compound	space group	functional	result
rhombohedral F6MgMo	R-3	r2SCAN+U	rms vibrational amplitude of magnesium in the c direction at 298 K 0.097 Å; root-mean-square displacement of magnesium perpendicular to the c axis at 298 K 0.108 Å; rms vibrational amplitude of molybdenum in the c direction at 298 K 0.087 Å; root-mean-square displacement of molybdenum perpendicular to the c axis at 298 K 0.098 Å; rms vibrational amplitude of fluorine in the c direction at 298 K 0.131 Å; root-mean-square displacement of fluorine perpendicular to the c axis at 298 K 0.131 Å
tetragonal AsBaFZn	P4/nmm	r2SCAN	rms vibrational amplitude of fluorine in the c direction at 298 K 0.115 Å; root-mean-square displacement of fluorine perpendicular to the c axis at 298 K 0.107 Å
stannite CdCu2S4Sn	I-42m	r2SCAN	rms vibrational amplitude of sulfur in the c direction at 298 K 0.102 Å; root-mean-square displacement of sulfur perpendicular to the c axis at 298 K 0.102 Å
monoclinic Ca2Se6Tl3U	C2/m	r2SCAN+rVV10	r.m.s. amplitude of vibration of thallium parallel to the a axis at 298 K 0.155 Å; rms displacement u_rms of Tl along [010] at T = 298 K 0.151 Å; rms vibrational amplitude of thallium in the c direction at 298 K 0.157 Å; r.m.s. amplitude of vibration of calcium parallel to the a axis at 298 K 0.101 Å; rms displacement u_rms of Ca along [010] at T = 298 K 0.101 Å; rms vibrational amplitude of calcium in the c direction at 298 K 0.128 Å
rhombohedral AsO12Y6	R-3	r2SCAN	rms vibrational amplitude of yttrium in the c direction at 298 K 0.071 Å; root-mean-square displacement of yttrium perpendicular to the c axis at 298 K 0.077 Å; rms vibrational amplitude of arsenic in the c direction at 298 K 0.059 Å; root-mean-square displacement of arsenic perpendicular to the c axis at 298 K 0.062 Å; rms vibrational amplitude of oxygen in the c direction at 298 K 0.080 Å; root-mean-square displacement of oxygen perpendicular to the c axis at 298 K 0.083 Å
CaHI	P4/nmm	r2SCAN+rVV10	rms vibrational amplitude of calcium in the c direction at 298 K 0.133 Å; root-mean-square displacement of calcium perpendicular to the c axis at 298 K 0.099 Å; rms vibrational amplitude of hydrogen in the c direction at 298 K 0.166 Å; root-mean-square displacement of hydrogen perpendicular to the c axis at 298 K 0.155 Å; rms vibrational amplitude of iodine in the c direction at 298 K 0.130 Å; root-mean-square displacement of iodine perpendicular to the c axis at 298 K 0.112 Å
monoclinic HoP5	P21/m	r2SCAN	r.m.s. amplitude of vibration of holmium parallel to the a axis at 298 K 0.086 Å; rms displacement u_rms of Ho along [010] at T = 298 K 0.075 Å; rms vibrational amplitude of holmium in the c direction at 298 K 0.074 Å; r.m.s. amplitude of vibration of phosphorus parallel to the a axis at 298 K 0.085 Å; rms displacement u_rms of P along [010] at T = 298 K 0.080 Å; rms vibrational amplitude of phosphorus in the c direction at 298 K 0.081 Å
AlWO4	P21/c	r2SCAN+U	r.m.s. amplitude of vibration of aluminum parallel to the a axis at 298 K 0.058 Å; rms displacement u_rms of Al along [010] at T = 298 K 0.063 Å; rms vibrational amplitude of aluminum in the c direction at 298 K 0.062 Å; r.m.s. amplitude of vibration of tungsten parallel to the a axis at 298 K 0.050 Å; rms displacement u_rms of W along [010] at T = 298 K 0.050 Å; rms vibrational amplitude of tungsten in the c direction at 298 K 0.052 Å
orthorhombic Ge4La3Pd4	Immm	r2SCAN	r.m.s. amplitude of vibration of germanium parallel to the a axis at 298 K 0.114 Å; rms displacement u_rms of Ge along [010] at T = 298 K 0.090 Å; rms vibrational amplitude of germanium in the c direction at 298 K 0.089 Å
monoclinic Ba3LaS4	P2/c	r2SCAN+rVV10	r.m.s. amplitude of vibration of barium parallel to the a axis at 298 K 0.097 Å; rms displacement u_rms of Ba along [010] at T = 298 K 0.095 Å; rms vibrational amplitude of barium in the c direction at 298 K 0.098 Å; r.m.s. amplitude of vibration of lanthanum parallel to the a axis at 298 K 0.092 Å; rms displacement u_rms of La along [010] at T = 298 K 0.089 Å; rms vibrational amplitude of lanthanum in the c direction at 298 K 0.091 Å
tetragonal Ag2Se4SiZn	I-4	r2SCAN	rms vibrational amplitude of silver in the c direction at 298 K 0.189 Å; root-mean-square displacement of silver perpendicular to the c axis at 298 K 0.186 Å; rms vibrational amplitude of zinc in the c direction at 298 K 0.136 Å; root-mean-square displacement of zinc perpendicular to the c axis at 298 K 0.135 Å; rms vibrational amplitude of silicon in the c direction at 298 K 0.107 Å; root-mean-square displacement of silicon perpendicular to the c axis at 298 K 0.104 Å
monoclinic SSeTeZr	P21/m	r2SCAN+rVV10	r.m.s. amplitude of vibration of zirconium parallel to the a axis at 298 K 0.089 Å; rms displacement u_rms of Zr along [010] at T = 298 K 0.075 Å; rms vibrational amplitude of zirconium in the c direction at 298 K 0.096 Å; r.m.s. amplitude of vibration of tellurium parallel to the a axis at 298 K 0.098 Å; rms displacement u_rms of Te along [010] at T = 298 K 0.104 Å; rms vibrational amplitude of tellurium in the c direction at 298 K 0.108 Å
monoclinic Mn2PtS6	C2/m	r2SCAN+rVV10	r.m.s. amplitude of vibration of sulfur parallel to the a axis at 298 K 0.095 Å; rms displacement u_rms of S along [010] at T = 298 K 0.082 Å; rms vibrational amplitude of sulfur in the c direction at 298 K 0.090 Å
InGaN2	Pmc21	r2SCAN	r.m.s. amplitude of vibration of nitrogen parallel to the a axis at 298 K 0.069 Å; rms displacement u_rms of N along [010] at T = 298 K 0.068 Å; rms vibrational amplitude of nitrogen in the c direction at 298 K 0.069 Å
monoclinic Cu2NiO4Sn	P2/m	r2SCAN+U	r.m.s. amplitude of vibration of copper parallel to the a axis at 298 K 0.129 Å; rms displacement u_rms of Cu along [010] at T = 298 K 0.127 Å; rms vibrational amplitude of copper in the c direction at 298 K 0.073 Å; r.m.s. amplitude of vibration of nickel parallel to the a axis at 298 K 0.064 Å; rms displacement u_rms of Ni along [010] at T = 298 K 0.069 Å; rms vibrational amplitude of nickel in the c direction at 298 K 0.077 Å
Ba2MgReN4	P21/m	r2SCAN	r.m.s. amplitude of vibration of barium parallel to the a axis at 298 K 0.087 Å; rms displacement u_rms of Ba along [010] at T = 298 K 0.096 Å; rms vibrational amplitude of barium in the c direction at 298 K 0.074 Å; r.m.s. amplitude of vibration of magnesium parallel to the a axis at 298 K 0.077 Å; rms displacement u_rms of Mg along [010] at T = 298 K 0.073 Å; rms vibrational amplitude of magnesium in the c direction at 298 K 0.087 Å